| formula | symmetry | method | average volume per atom [Å³/atom] |
|---|---|---|---|
| BrCs4HSe | I4mm | r²SCAN+rVV10 | 40.4 |